amorphous HfO₂ with 6.7 OH per 100 Å² of surface, reaction aniline → aniline* (which only swaps a proton with the surface), 1.19 nm² cell by ωB97M-V//r2SCAN+rVV10 (remark: not checked against measurements; one patch of a glass that a learned potential made; other bonds change too; the step only swaps a proton, and leaves the molecule whole) -> reaction energy (from the separated reactants to the adsorbed products) -1.47 eV
Rh(CH₂CHCH₂)(CO)* → Rh(CH₂CHCH₂)* + CO* on Rh(111) by rev-vdW-DF2 (remark: this method puts whole depositions too far uphill) -> reaction energy (each species adsorbed separately) 0.08 eV
surface reaction CHNH(a) → CNH(a) + H(a) on the Si termination of hexagonal MoSi₂(101̄1) by rev-vdW-DF2 (remark: not checked against measurements) -> reaction energy (each species adsorbed separately) 0.39 eV
O-O bond scission in adsorbed O₂ to give 2 O* on Ru(101̄5) by optB88-vdW//rev-vdW-DF2 (remark: not checked against measurements) -> reaction energy (each species adsorbed separately) -3.57 eV
*SiCl₄ → *SiCl₃ + *Cl on the Co/Si-terminated CoSi(100) facet by optB88-vdW//rev-vdW-DF2 (remark: not checked against measurements) -> reaction energy (each species adsorbed separately) -1.18 eV
pristine Cu(111), reaction Zr(NMe2)4 → Zr(NMe2)3* + NMe2* (Zr(NMe2)4 = tetrakis(dimethylamido)zirconium) at a full inhibitor layer of acetylacetone (enol) (bound by Hacac → C5H7O2* + ½ H2; 2.7 per nm²), 1.48 nm² cell by r2SCAN+rVV10 (remark: not checked against measurements; a product has no bond to the surface, and might desorb; includes a rearrangement of the surface; the inhibitors move aside, over an unknown barrier) -> reaction energy (from the separated reactants to the adsorbed products) -1.52 eV
cyclo[CCCHCHCHCH]* → cyclo[CCCCHCHCH]* + H* on Ir(111) by optB88-vdW//rev-vdW-DF2 (remark: not checked against measurements) -> reaction energy (each species adsorbed separately) 0.68 eV
surface reaction Al(Me-amd)(C₂H₅)(ads) → Al(Me-amd)(ads) + C₂H₅(ads) on Al₃Sc(111) (Al/Sc termination), Me-amd: N,N'-dimethylacetamidinate by RPBE//rev-vdW-DF2 (remark: this method puts whole depositions too far uphill) -> reaction energy (each species adsorbed separately) 0.33 eV
amorphous SiO2 with 4.1 Si-CH3 per nm², etch step (*O)3Si(CH3) + HF(g) → (*O)3SiF + CH4(g) (HF replacing CH3), at a site where one Si atom starts bonded to O at 1.62, O at 1.64, O at 1.67, C at 1.85 Å, 1.45 nm² cell by HSE06-D3(BJ)//r2SCAN+rVV10 (remark: not checked against measurements; may include the release of crowding strain; one patch of a glass that a learned potential made; one site of one small amorphous model) -> reaction energy (from the separated reactants to the separated products) -1.56 eV, reaction energy (from the separated reactants to the adsorbed products, before desorption) -1.79 eV, desorption energy of the gaseous product 0.24 eV
Si(111) with every top Si atom bearing a single H, etch step (*Si)3SiF + HF(g) + H2O(g) → (*Si)2SiF2 + *SiH + H2O(g) (HF breaking the Si-Si back bond, with H2O as the proton's relay), 1.15 nm² cell by rev-vdW-DF2//r2SCAN+rVV10 (remark: not checked against measurements; other bonds change too) -> reaction energy (from the separated reactants to the separated products) -0.49 eV, reaction energy (from the separated reactants to the adsorbed products, before desorption) -0.69 eV, desorption energy of the gaseous product 0.20 eV
pristine Mo(110), reaction [C4H9O3P]H* + HfCl4 → [C4H9O3P]HfCl3* + HCl at a full inhibitor layer of butylphosphonic acid (bound by BuPO3H2 → PC4H10O3* + ½ H2; 5.9 per nm²), less one molecule per cell,, 1.54 nm² cell by optB88-vdW//r2SCAN+rVV10 (remark: not checked against measurements; the reference layer relaxed to a lower form) -> reaction energy (from the separated reactants to the separated products) 1.61 eV
the reaction NH* + O* → OH* + N* on W(110) by optB88-vdW//rev-vdW-DF2 (remark: not checked against measurements) -> reaction energy (each species adsorbed separately) 1.07 eV
H₂O* + I* → HI* + OH* step on the (0001) surface of Co by optB88-vdW//rev-vdW-DF2 (remark: not checked against measurements) -> reaction energy (each species adsorbed separately) 1.39 eV
CHCHCH(a) → C₂H₂(a) + CH(a), RhAl(110), Al/Rh termination by RPBE//rev-vdW-DF2 (remark: not checked against measurements) -> reaction energy (each species adsorbed separately) 0.21 eV
the reaction Ti(CH3CH(CH3)O)3N* + H* → Ti(CH3CH(CH3)O)2N* + CH3CH(CH3)OH* on N/Ti-terminated TiN(100) by RPBE//rev-vdW-DF2 (remark: this method puts whole depositions too far uphill) -> reaction energy (each species adsorbed separately) 0.36 eV
hydrogenated amorphous carbon (a-C:H) with 36% H (modelled as C96H54), reaction C=C + H2O → C(OH)-CH of one molecule with one C=C bond, at one 1.34 Å bond picked for a low transition state, with the attacked C bonded to 3 C, and the double bond's other C to 1 H and 2 C at angles of 116° and 128° to the bond by rev-vdW-DF2 on r2SCAN+rVV10 geometries (remark: the same calculation in r2SCAN+rVV10 missed its lab check on reaction energies; the glass is a bond-switching model) -> reaction energy (from the free gas and the empty glass, negative if favourable) -0.46 eV
the reaction SiHCl3* → SiCl3* + H* on Ru/Si-terminated CsCl-type RuSi(110) by r2SCAN+rVV10//rev-vdW-DF2 (remark: not checked against measurements) -> reaction energy (each species adsorbed separately) -1.28 eV
m-ZrO₂(1̄11) fluorinated to 18.0 F per nm², ligand transfer F* + AlCl(CH3)2 → Cl* + AlF(CH3)2, which hands Cl to a top Zr atom (originally bonded to 5 F and 3 O), 1.33 nm² cell by r2SCAN+rVV10 (remark: not checked against measurements; other bonds change too; the product has a lower form; the starting site has a lower form; the surface is metastable, as it has a lower form) -> reaction energy (from the separated reactants to the separated products) 0.98 eV, desorption energy of the gaseous product 2.40 eV
reaction (EtCp)* → cyclo[C(CHCH3)CHCHCHCH]* + H* on Al/Ni-terminated NiAl(110) by r2SCAN+rVV10//rev-vdW-DF2 (remark: not checked against measurements) -> reaction energy (each species adsorbed separately) 0.15 eV
reaction Ir(acac)(CO)2* → Ir(CO)2* + acac* on Al/Ir-terminated IrAl(110), acac: acetylacetonate by RPBE//rev-vdW-DF2 (remark: this method puts whole depositions too far uphill) -> reaction energy (each species adsorbed separately) -0.12 eV
Ge(100)-(2×1), with one OH and one H on each dimer, and every OH on the same side of the row, reaction O-H* + Hf(NEtMe)4 → O-Hf(NEtMe)3* + HNEtMe (first ligand exchange), 1.28 nm² cell by HSE06-D3(BJ)//r2SCAN+rVV10 with a ωB97M-V cluster correction (remark: not checked against measurements) -> reaction energy (from the separated reactants to the separated products) -1.73 eV, reaction energy (from the separated reactants to the adsorbed products, before desorption) -2.48 eV, desorption energy of the gaseous product 0.75 eV
a-SiC:H with 42 at.% H (modeled as Si₄₀C₄₄H₆₀), reaction Si-CH3 + H2 → Si-H + CH4 of one molecule with one Si-CH3 bond, at one 1.86 Å bond picked as typical, with the attacked Si bonded to 4 C, and the leaving C to 3 H and 1 Si at angles of 107°, 113° and 114° to the bond by r2SCAN+rVV10 (remark: this method missed its lab check on reaction energies; the glass is a bond-switching model) -> reaction energy (from the free gas and the empty glass, with the by-product removed to the gas, negative if favourable) -0.22 eV
elementary step SiFI₃* → SiI₃* + F* over the silicon-terminated (021) facet of C49-phase TiSi₂ (axis convention a < c < b) by rev-vdW-DF2 (remark: not checked against measurements; the surface itself rearranges; an adsorbate has partly split) -> reaction energy (each species adsorbed separately) -0.95 eV
the reaction AlH(CH3)2I* → Al(CH3)2I* + H* on Al-terminated θ-CuAl2(001) by r2SCAN+rVV10//rev-vdW-DF2 (remark: this method puts whole depositions too far uphill) -> reaction energy (each species adsorbed separately) 0.18 eV
AlBrCl₂(ads) → AlCl₂(ads) + Br(ads) on Al-terminated γ-TiAl(110) by rev-vdW-DF2 (remark: this method puts whole depositions too far uphill) -> reaction energy (each species adsorbed separately) 0.10 eV
amorphous Al₂O₃ with 7.2 OH per 100 Å² of surface, reaction O-H* + HfCp2Cl2 → O-Hf(C5H5)Cl2* + CpH (HfCp2Cl2 = dichlorobis(cyclopentadienyl)hafnium), 1.11 nm² cell by rev-vdW-DF2//r2SCAN+rVV10 (remark: not checked against measurements; one patch of a glass that a learned potential made; the slab has a lower form) -> reaction energy (from the separated reactants to the adsorbed products) -1.30 eV, reaction energy (from the separated reactants to the separated products) -0.80 eV, desorption energy of the gaseous product 0.50 eV
surface decomposition of (CH₃)₃CNH₂* to (CH₃)₃CNH* + H* on the Si termination of tetragonal-phase WSi₂(112) by optB88-vdW//rev-vdW-DF2 (remark: not checked against measurements) -> reaction energy (each species adsorbed separately) -0.52 eV
the reaction AlCl2F* → AlClF* + Cl* on Al/Co-terminated CoAl(110) by RPBE//rev-vdW-DF2 (remark: this method puts whole depositions too far uphill) -> reaction energy (each species adsorbed separately) -0.15 eV
IrCl(CO)₃* → IrCl(CO)₂* + CO* on Si-terminated IrSi(011) (lattice parameters b < a < c) by rev-vdW-DF2 (remark: this method puts whole depositions too far uphill) -> reaction energy (each species adsorbed separately) -0.51 eV
reaction Pt(CH3)3(Cp)* → Pt(cyclo[CCHCHCHCH])(CH3)3* + H* on Si-terminated PtSi(011) (axes b < a < c) by RPBE//rev-vdW-DF2 (remark: this method puts whole depositions too far uphill) -> reaction energy (each species adsorbed separately) -0.95 eV
Cu₂O(100) with a bridging OH density of 5.6 nm⁻², as a model of the native oxide on Cu, reaction Ru(tmm)(CO)3 → Ru(tmm)(CO)2* + CO (Ru(tmm)(CO)3 = tricarbonyl(trimethylenemethane)ruthenium) at a full inhibitor layer of 3-hexyne (bound by hexyne + H* → C6H11*; 2.8 per nm²), 1.43 nm² cell by HSE06-D3(BJ)//r2SCAN+rVV10 (remark: not checked against measurements; the separated products may be too high) -> reaction energy (from the separated reactants to the separated products) 2.03 eV
reaction cyclo[CH(SiH₂)CHCHCHCH]* → (Cp)* + SiH₂* on Ni/Si-terminated NiSi(111) by r2SCAN+rVV10//rev-vdW-DF2 (remark: not checked against measurements) -> reaction energy (each species adsorbed separately) -0.38 eV